{"compound": "N₂OSi₂", "space_group": "Cmc2₁, orthorhombic", "system": "-1% uniaxial strain along [001]", "method": "PET-OMat-S+D3(BJ) (machine-learned potential)", "ΔE vs. the undeformed cell [meV/atom]": 1.106, "longitudinal stress in uniaxial tension (+) or compression (−) [GPa]": -2.993}
{"compound": "O₆Pb₂TiZr", "space_group": "I4/m, tetragonal", "system": "+3% biaxial strain in the (001) plane", "method": "MACE-MPA-0 (machine-learned potential)", "ΔE vs. the undeformed cell [meV/atom]": 18.31, "direction-averaged in-plane stress σ_ip (positive for tension) [GPa]": 6.961}
{"compound": "CuGaS₆Ti₂", "space_group": "P4/mmm, tetragonal", "method": "DFT-PBE", "cell volume per atom [Å³ per atom]": 21.0}
{"compound": "HfO₈SiTiZr", "space_group": "I4̄m2, tetragonal", "system": "-1% biaxial strain in the (110) plane", "method": "DFT-PBE", "lattice constant a [Å]": 6.750, "c [Å]": 6.152, "mass density [g/cm^3]": 5.613, "⟨d_NN⟩ [Å]": 1.790, "shortest bond length from Si to its first coordination sphere [Å]": 1.645, "longest Si bond length in the first coordination shell [Å]": 1.645}
{"compound": "W3MoS5Se3", "space_group": "Pm", "system": "at 8 GPa", "method": "GLLB-SC", "harmonic mean of the directional hole effective masses [m0]": 0.620}
{"compound": "Cl₂CoF₂Fe", "space_group": "Cmmm, orthorhombic", "method": "DFT-PBE", "lattice constant a [Å]": 6.713, "lattice parameter b [Å]": 8.198, "c [Å]": 3.440, "mass density [g/cm^3]": 3.924, "⟨d_NN⟩ [Å]": 2.177}
{"compound": "O₄SiTi", "space_group": "P2₁, monoclinic", "system": "on the lattice of SiGeO4", "method": "DFT-r2SCAN", "remark": "doubtful", "CBM effective mass [m0]": 4.82}
{"compound": "Cd₄Gd₆Ni₁₃", "space_group": "Im3̄m, cubic", "method": "PBE+U", "highest spin magnetic moment among all atomic sites [Bohr magnetons]": 6.930}
{"compound": "CoNiO₆Sb₂", "space_group": "P4mm, tetragonal", "method": "DFT-HSE06", "net magnetic moment μ [μ_B/atom]": 0.14}
{"compound": "SrH4O3", "space_group": "Pmc21", "method": "HSE06@PBE", "calculated band-gap energy [eV]": 6.25}
{"compound": "rock-salt PbSe", "space_group": "Fm-3m", "system": "-0.8% uniaxial strain along [110]", "experiment": "unstrained PbSe (rocksalt, Fm-3m): smallest direct gap = 0.29 eV (300 K, direct)", "method": "mBJ", "calculated minimum vertical band gap [eV]": 0.841}
{"compound": "Al₃In₃N₅P", "space_group": "P3m1, trigonal", "system": "-0.75% biaxial strain in the (0001) plane", "method": "DFT-r2SCAN", "lattice constant a [Å]": 3.414, "c [Å]": 16.96, "mass density [g/cm^3]": 5.103, "⟨d_NN⟩ [Å]": 1.999, "shortest bond length from N to its first coordination sphere [Å]": 1.856, "longest N bond length in the first coordination shell [Å]": 2.192}